First-principles data

crystal, system, functional, remark, 0 K thermochemical threshold energy [eV]
the gas-phase dissociative ionization e⁻ + SiH3Ph → SiH3 + Ph⁺ + 2 e⁻, -, CCSD(T)//ωB97X-D3(BJ), not checked against measurements, 12.40
gas-phase electron-impact dissociative ionization HOCO + e⁻ → O⁺ + C(OH) + 2e⁻, parent molecule: hydroxyformyl radical, PBE0-D3(BJ)//ωB97X-D3(BJ), not checked against measurements, 20.50
gas-phase negative ion formation via e⁻ + ClNO → NCl⁻ + O, -, CCSD(T)//ωB97X-D3(BJ), not checked against measurements, 4.60
the gas-phase dissociative electron attachment e⁻ + AlH2(nPr) → AlH2 + nPr⁻, -, ωB97M-V//ωB97X-D3(BJ), not checked against measurements, 3.42
dissociative ionization of gas-phase SnCl3(NC4H8) by electron impact to give SnCl2(NC4H8)⁺ + Cl + 2e⁻, ligand: pyrrolidino, r2SCAN-D4//ωB97X-D3(BJ), not checked against measurements, 11.10
gas-phase dissociative ionization e⁻ + nPrNH2 → CH3CH2CHNH2⁺ + H + 2 e⁻, parent molecule: propylamine, CCSD(T)//ωB97X-D3(BJ), -, 9.45
gas-phase ion-pair formation e⁻ + GeH3Me → GeH3⁺ + CH3⁻ + e⁻, -, ωB97M-V//ωB97X-D3(BJ), not checked against measurements, 11.15
the gas-phase ion-pair formation e⁻ + RuCpEt(CO)2 → RuEt(CO)2⁺ + Cp⁻ + e⁻, -, r2SCAN-D4//ωB97X-D3(BJ), not checked against measurements, 9.01
gas-phase dissociative ionization e⁻ + AsH(vinyl) → AsH + C2H3⁺ + 2 e⁻, -, B2GP-PLYP-D3(BJ)//ωB97X-D3(BJ), not checked against measurements, 11.56
gas-phase dissociative ionization e⁻ + TiCl3(NEtMe) → TiCl3⁺ + NEtMe + 2 e⁻, -, ωB97M-V//ωB97X-D3(BJ), not checked against measurements, 12.07
gas-phase dissociative ionization e⁻ + TiMe2 → TiMe⁺ + CH3 + 2 e⁻, -, PBE0-D3(BJ)//ωB97X-D3(BJ), not checked against measurements, 9.05
gas-phase ion-pair formation e⁻ + dmamp → (CH3)2NCH2C(CH3)2⁺ (rearranged) + O⁻ + e⁻, parent molecule: 1-dimethylamino-2-methyl-2-propoxyl radical, CCSD(T)//ωB97X-D3(BJ), not checked against measurements, 7.89